{"compound": "CaPtAl₄", "space_group": "Cmcm", "method": "GGA-PBEsol", "min. optical phonon freq. at Γ (imag. as negative) [cm^-1]": 93.42}